compound	case	theory	remark	result
initially clean Ge(100)-p(2×2) (asymmetric dimers) with 6.3 F/nm² added	recoil ejection of GeF from the surface, GeF with 3 Ge-Ge bonds to the surface given 6.209 eV of translational energy straight out along the normal, its Ge starting 1.64 Å under the highest atom, single run in a 1.28 nm² cell at 0 K	r2SCAN molecular dynamics	-	ΔPE at 155.4 fs 4.29 eV; ΔPE at 191.36 fs 4.59 eV
Cl-terminated Si(100)-(2×1) (one Cl per dimer atom)	one impact of a neutral 25 eV Cl atom, incident along the surface normal, on a trajectory passing 1.91 Å from the Si atom 1.2 Å below the top and 0.14 Å from the Si atom 2.5 Å below the top, substrate at 0 K, depth measured down from the topmost host atom, negative above it	r2SCAN molecular dynamics	one trajectory, not a mean	ΔPE at 545.4 fs 7.39 eV